Calculated properties

* cubic BN (F-43m) with a 6.25% Se fraction on the N sublattice (5.3×10²¹ cm⁻³), periodic array of neutral dopants, at the undoped r2SCAN lattice: r2SCAN meta-GGA (remark: the same calculation in HSE06 missed its lab check) spin-orbit correction to the optical effective mass m*_opt in a rigid-band model of the pristine host at equal electron density 0.0 %
* amorphous indium gallium zinc oxide with an atomic ratio of In:Ga:Zn = 5:1:6, O atom (bonded to 2 In and 2 Zn; 3.10 Å from the defect) at interstitial H (charge -1; as H on metal; nearest metals Zn at 1.7 Å, In at 1.9 Å, Zn at 2.2 Å, Zn at 3.3 Å and In at 3.5 Å): r2SCAN meta-GGA (remark: not checked against measurements; a learned potential made the glass; usually not the lowest form at this charge; without the cell's charged background, about 0.2 eV higher per unit of positive charge; with the core hole its sign may differ) O 1s binding energy shift without final-state effects, relative to the O average in the defect-free film 0.07 eV, O 1s binding energy shift without final-state effects, relative to the same atom in the absence of the defect 0.14 eV
* ordered Hf₀.₅Zr₀.₅O₂ (space group No. 4), Li substituting for Hf, an ordered alloy: G0W0@r2SCAN + r2SCAN relaxation energies (remark: the host's gap may be too narrow; the carriers probably lie mostly on the host's atoms; not converged with the cell's size; not checked against measurements) transition level (-/3-) above Ev 1.66 eV
* 4H-SiC:Be (P63mc, [Be] = 3.0×10²¹ cm⁻³, 6.25% of Si sites), periodic array of neutral dopants, site beside 4 C (hexagonal), at the undoped r2SCAN lattice, site symmetry 3m, no spin-orbit coupling: r2SCAN meta-GGA (remark: not checked against measurements; another form is close in energy, and other methods may prefer it; its carriers are neither clearly free nor bound) conduction-band shift ΔEc relative to the undoped crystal, aligned at the host cores 0.269 eV, CBM spectral weight 98 %, beryllium character of the conduction band edge 0.6 %, CBM spin splitting (minority − majority) 0.015 eV
* zinc-blende GaP (space group F-43m), Mg on Ga's site next to a vacancy of P, charge -2, atom: Ga with 3 P at 2.43 to 2.52 Å and 1 Mg at 2.87 Å, 2.0 Å from the defect: HSE06 ΔSCF on r2SCAN geometries (remark: such values missed their lab check, which had only other elements; one k-point can split like atoms by about 0.3 eV) Ga 2p core-electron binding energy shift (ΔCEBE) relative to the pristine lattice -1.43 eV
* Rh_Ir defect 0.6 Å beneath the Si-terminated (011) surface of IrSi, axes b < a < c: RPBE on rescaled rev-vdW-DF2 geometries (remark: the same calculation in rev-vdW-DF2 missed its lab check on pure metals) substitution energy E_sub (Rh on the Ir site, elemental solid reference states) -0.32 eV, energy of segregation from the corresponding site 3.5 Å deep to this site (negative if favorable) 0.01 eV
* the gas-phase ion-pair formation e⁻ + CrO2(OiPr)2 → CrO2(OiPr)⁻ + OiPr⁺ (rearranged) + e⁻: ωB97M-V//ωB97X-D3(BJ) (remark: not checked against measurements; the double hybrid and the other functionals disagree) 0 K thermochemical limit for the reaction 5.76 eV
* P_Si–H complex near the Si(001)/Si₄O₅N₂ interface, 3.5 Å into the Si from interface 1: HSE06 hybrid DFT (remark: one site in one model; its depth differs with its charge; not checked against measurements) energy required to remove H as a free atom with EF at the top of the Si valence band 1.68 eV, BE relative to gas-phase atomic H (EF = (EC + EV)/2 of Si, positive = favorable binding) 1.57 eV, hydrogen binding energy referenced to the free atom for a Fermi level at the silicon conduction band edge (positive when bound) 2.13 eV
* 2+/1+ couple [Cu(NH₂OH)₃(H₂O)₃]²⁺/[Cu(NH₂OH)₃]⁺ in water, with 3 H₂O released, ligand, in any protonation state: hydroxylamine: r2SCAN-D4/SMD//B3LYP-D4 with no outer waters and a literature proton hydration energy (remark: the same calculation in ωB97M-V/SMD missed its lab check; the method's mean absolute error on like measurements is 0.26 V) standard half-cell reduction potential versus SHE 0.16 V
* β-Si3N4(0001) with 6.0 Cl and 6.0 NH per nm², etch step (*N)2SiCl2 + HCl(g) → (*N)SiCl3 + *NH (HCl breaking the Si-N back bond; once the site has reacted with 1 HCl; the site also has a dative bond to *NH2), 1.50 nm² cell: r2SCAN+rVV10 (remark: not checked against measurements) E_ads = E(surface + reactant) − E(surface) − E(reactant) -0.10 eV
* amorphous La2Si2O7, reaction La-O + H2S → La-SH + H-O of one molecule with one La-O bond, at one 2.41 Å bond picked for a low transition state, with the attacked La bonded to 7 O, and the leaving O to 1 Si and 2 La at angles of 97° and 121° to the bond, with the molecule beside it, before it reacts: r2SCAN+rVV10 (remark: a learned potential made the glass; other bonds change too) interatomic distance from the attacked La center to the leaving-group O 2.43 angstrom, internuclear distance r between the attacked lanthanum and the sulfur of the attacking molecule 3.71 angstrom, distance between the S of the molecule and the transferred H 1.35 angstrom, distance between the leaving-group oxygen and the transferring hydrogen 2.34 angstrom
* ordered In₀.₂₅Al₀.₇₅As (space group No. 215), Gd substituting for Al, an ordered alloy, with the pure elements as reservoirs: rev-vdW-DF2 with HSE06 band edges (remark: the guest's 4f shell is frozen; not checked against measurements) E_form (EF at midgap) 0.03 eV, lowest-formation-energy charge state at midgap 0.00 e
* V_O in a-In-Ga-Zn-O (In:Ga:Zn = 4:1:1): HSE06 hybrid DFT (remark: a learned potential made the glass; not checked against measurements; the RPA puts such levels lower in energy; some of its traps are shallow in r2SCAN, and may ionise in a larger cell; leaves out sites that trap nothing; at some sites another trap is over 1 eV lower) standard deviation of the (+2/0) charge transition level over sites, after any downhill hop in each charge state 0.27 eV
* Ti₂CN (space group No. 141), diffusion of the Be_Ti-V_Ti complex, an ordered alloy: optB86b-vdW on r2SCAN geometries (remark: not checked against measurements) vacancy–solute binding energy, positive for attraction 0.03 eV
* perovskite SrZrO3 with 1 Zn for Zr and 2 La for Sr in 8 formula units, lowest arrangement found, stress-free, space group P1, pseudocubic axes a ≤ b ≤ c: DFT-LDA (remark: not checked against measurements) lattice parameter a 4.034 angstrom, cell length b 4.047 angstrom, cell length c 4.047 angstrom, cell volume divided by the number of formula units 66.05 Å3, mean bridging-anion bond angle between neighbouring octahedra 152.4 °, maximum absolute deviation of the lattice angles α, β, γ from 90° 0.9 °
* unpassivated silicon (100) in the p(2×2) tilted-dimer structure, C atom (bonded to 3 C) of intact adsorbed Pt(MeCp)Me3, coverage 0.85 per nm²: HSE06 ΔSCF on r2SCAN+rVV10 geometries (remark: not checked against measurements; partly dissociated, with a bond stretched by over 18%; at best metastable, as a reacted form is lower; less sure, as electrons probably drifted into a level that the hole pulls down) core-level C 1s binding-energy shift (relative to C bonded to 3 C and Pt in gaseous Pt(MeCp)Me3) -1.17 eV